Simulation summary

At the r2SCAN ΔSCF level, a fluorine–lanthanum defect pair (F_O–La_Zr) in zircon (ZrSiO₄) (charge 0, atom: O with 1 Si at 1.60 Å, 1 Zr at 2.17 Å and 1 La at 2.31 Å, 2.3 Å from the defect) (remark: such values missed their lab check) shows a ΔE_B(O 1s) relative to the perfect crystal of -0.38 eV, an initial-state contribution to the O 1s core-level shift relative to the perfect crystal of -0.47 eV and a screening contribution to the O 1s binding-energy shift with respect to the pristine crystal of 0.09 eV.

At the LAK ΔSCF on r2SCAN geometries level, an O atom (bonded to 1 Nb at 1.80 Å and 1 Ru at 2.05 Å with an angle of 98°; bonded to the added Nb; 2.1 Å into the amorphous SiO2 from the electrode's outer plane) at Nb on Si's site (2.5 Å into the amorphous SiO2 from the electrode's outer plane) in a stack of Ru(0001)–amorphous SiO₂–Ru(0001) junction with O added at an areal density of 1.1 nm⁻² (remark: atoms' shifts narrowly missed their lab check; one small model of the interface) shows a change in the same atom's O 1s binding energy on introducing the defect of 0.46 eV.

At the PBEsol ΔSCF on r2SCAN+rVV10 geometries level, an O atom (in C2H7O3Si; bonded to C and Si) of the adsorbed product of the step O-Si(OMe)3* + H2O → O-Si(OH)(OMe)2* + MeOH (earlier: Si(OMe)4 binds at O-H and loses OMe as MeOH) on amorphous SiO₂ with 4.1 OH groups/nm² (surface coverage 0.69 nm⁻²) (remark: not checked against measurements; one small patch, and a learned potential made the glass; the surface is metastable, as it has a lower form; the product may have lower forms) shows a core-level O 1s binding-energy shift (relative to O bonded to C and Si in gaseous Si(OMe)4) of -0.02 eV.

At the HSE06 ΔSCF on r2SCAN geometries level, an O atom (neighbours Ga at 1.92 Å (which has 4 O), Ga at 1.98 Å (3 O), Ga at 2.03 Å (5 O), Zn at 2.18 Å (4 O); 2.8 Å from the defect) at interstitial H (charge -1; as H on metal; nearest metals Ga at 1.5 Å, Ga at 3.3 Å, Zn at 3.3 Å, Ga at 3.3 Å and Ga at 3.4 Å) in amorphous Ga-Zn oxide (Ga:Zn = 2:1) (remark: not checked against measurements; a learned potential made the glass; usually not the lowest form at this charge; includes a lasting rearrangement of the glass; without the cell's charged background, about 0.2 eV higher per unit of positive charge) shows an O 1s core-level binding energy shift relative to the O average in the defect-free film of 0.76 eV.

According to HSE06 ΔSCF on r2SCAN+rVV10 geometries, an O atom (bonded to C and Si, and to Hf of the surface) of intact adsorbed SiMe3(OMe) on fluorinated monoclinic HfO₂(1̄11) surface (18.3 F/nm²) (surface coverage 0.76 nm⁻²) (remark: not checked against measurements; the surface is metastable, as it has a lower form; a bond of the surface opens) has a core-level O 1s binding-energy shift (relative to O bonded to C and Si in gaseous SiMe3(OMe)) of 2.64 eV.

According to PBEsol ΔSCF on HSE06 geometries, an O atom (bonded to 3 Al at 1.84 to 1.86 Å; 2.7 Å from the defect's centre; 5.0 Å into the amorphous Al2O3 from the interface at the Ga face (0001) of Al0.25Ga0.75N) at an O vacancy (charge +2; 3.6 Å into the amorphous Al2O3 from the interface at the Ga face (0001) of Al0.25Ga0.75N) in a stack of Al2O3 on Al0.25Ga0.75N(0001) (remark: atoms' shifts narrowly missed their lab check; one small model of the interface; the glass has partly ordered; includes a wider rearrangement of the stack) has a ΔE_B(O 1s) referenced to the average line position inside the a-Al₂O₃ layer without the defect of 0.92 eV, an O 1s core-level shift in the initial-state approximation, relative to the average for atoms inside the amorphous Al₂O₃ in the absence of the defect of 0.95 eV and an O 1s CLS, screening part (ref. mean line inside defect-free a-Al₂O₃) of -0.03 eV.

According to r2SCAN ΔSCF, an O atom (neighbours Ga at 1.86 Å (which has 5 O), Ga at 1.87 Å (5 O), Ga at 1.94 Å (5 O); 2.64 Å from the defect) at an O vacancy (charge 0; the missing O was bonded to 1 In, 1 Ga and 1 Zn; nearest metals In at 2.3 Å, Zn at 2.3 Å, Ga at 2.6 Å, Ga at 2.6 Å and Zn at 3.2 Å) in non-crystalline In–Ga–Zn oxide with [In]:[Ga]:[Zn] = 1:4:1 (remark: not checked against measurements; a learned potential made the glass; it may ionize in a larger cell; includes a lasting rearrangement of the glass) has an O 1s core-level binding energy shift relative to the O average in the defect-free film of -0.74 eV.

At the HSE06 ΔSCF on r2SCAN+rVV10 geometries level, an O atom (in a molecule with no bond to the surface; bonded to C; one of 3 alike) of intact adsorbed tricarbonyl(1,3-cyclohexadiene)ruthenium on hydroxylated α-Al₂O₃(0001) slab carrying 15.3 bridging OH groups per square nanometer of surface (surface coverage 0.73 nm⁻²) (remark: not checked against measurements) shows a core-level O 1s binding-energy shift (relative to O bonded to C in gaseous Ru(chd)(CO)3) of -0.90 eV.